DFT results

BEEF-vdW on rev-vdW-DF2 geometries predicts that an ordered monolayer of the carboxylic acid C7HF5O2 (R-COOH → RCOO* + H*, R = pentafluorophenyl, H* on a surface anion) on bare anatase TiO2(101) (2.07 molecules per nm², 2 per cell) (remark: this kind of calculation missed its lab check; such changes were mostly too negative) has a change in work function on coating (the step in the vacuum level, with no band bending) of -0.51 eV.

r2SCAN+rVV10 on rev-vdW-DF2 geometries gives an ordered monolayer of the silanetriol C6H8O3Si (O-H* + R-Si(OH)3 → O-Si(OH)2R* + H2O, R = phenyl) on hydroxylated (-111) surface of monoclinic ZrO2, with 4.5 bridging OH per square nanometre (surface density 2.25 molecules per nm², 1 in each cell) (remark: this kind of calculation missed its lab check; such changes were mostly too negative; the silanes aren't cross-linked; protons moved, so the layer isn't quite the equation's product; includes a rearrangement of the surface) a change in work function on coating (the step in the vacuum level, with no band bending) of -0.59 eV.